{"formula": "orthorhombic Ga2Se4Zn", "sg": "Ama2", "xc": "PBEsol", "energy per atom referenced to the I-4 atomic arrangement [meV atom⁻¹]": 16.40}
{"formula": "orthorhombic Al2BGaN4", "sg": "Aem2", "xc": "PBE+D3(BJ)", "remark": "doubtful: it includes the strain energy of another functional's geometry", "energy per atom referenced to the I-4 atomic arrangement [meV atom⁻¹]": 1.586}
{"formula": "orthorhombic AgCuIn2Se4", "sg": "Fmm2", "xc": "PBE", "energy per atom referenced to the I-4 atomic arrangement [meV atom⁻¹]": 1.780}
{"formula": "orthorhombic CdIn2Se4", "sg": "Aem2", "xc": "revPBE", "remark": "doubtful: it includes the strain energy of another functional's geometry", "energy per atom referenced to the I-4 atomic arrangement [meV atom⁻¹]": 11.45}
{"formula": "InGaAl2N4", "sg": "I-42m", "xc": "PET-OMat-S (machine-learned potential)", "energy per atom referenced to the I-4 atomic arrangement [meV atom⁻¹]": 9.316}
{"formula": "ZnAl2Se4", "sg": "Fmm2", "xc": "PBE", "energy per atom referenced to the I-4 atomic arrangement [meV atom⁻¹]": 8.987}
{"formula": "MgAg2SiTe4", "sg": "Fmm2", "xc": "PBEsol", "energy per atom referenced to the I-4 atomic arrangement [meV atom⁻¹]": 5.832}
{"formula": "orthorhombic HgIn2Te4", "sg": "Ama2", "xc": "PET-OMat-S (machine-learned potential)", "energy per atom referenced to the I-4 atomic arrangement [meV atom⁻¹]": 12.37}
{"formula": "orthorhombic In2Se4Zn", "sg": "Fmm2", "xc": "PBEsol", "energy per atom referenced to the I-4 atomic arrangement [meV atom⁻¹]": 1.536}
{"formula": "orthorhombic GaHgInTe4", "sg": "Ama2", "xc": "PBEsol", "energy per atom referenced to the I-4 atomic arrangement [meV atom⁻¹]": 31.53}
{"formula": "orthorhombic Cu2Se4SnZn", "sg": "Ama2", "xc": "PET-OMat-S (machine-learned potential)", "energy per atom referenced to the I-4 atomic arrangement [meV atom⁻¹]": 54.39}
{"formula": "NaLiGa2Te4", "sg": "P-421m", "xc": "MS2", "remark": "doubtful: it includes the strain energy of another functional's geometry", "energy per atom referenced to the I-4 atomic arrangement [meV atom⁻¹]": 124.3}
{"formula": "orthorhombic AlCuSe4Si", "sg": "Ama2", "xc": "LDA", "remark": "doubtful: it includes the strain energy of another functional's geometry", "energy per atom referenced to the I-4 atomic arrangement [meV atom⁻¹]": 143.5}
{"formula": "In4PAsSb2", "sg": "Fmm2", "xc": "SevenNet-0 (machine-learned potential)", "energy per atom referenced to the I-4 atomic arrangement [meV atom⁻¹]": 6.688}
{"formula": "Cd2MgZnTe4", "sg": "Fmm2", "xc": "PBE", "energy per atom referenced to the I-4 atomic arrangement [meV atom⁻¹]": 0.998}
{"formula": "tetragonal Mg2N4SiSn", "sg": "I-42m", "xc": "MACE-MPA-0 (machine-learned potential)", "energy per atom referenced to the I-4 atomic arrangement [meV atom⁻¹]": 20.13}
{"formula": "orthorhombic Ga2S4Zn", "sg": "Aem2", "xc": "PET-OMAD-S (machine-learned potential)", "energy per atom referenced to the I-4 atomic arrangement [meV atom⁻¹]": 14.06}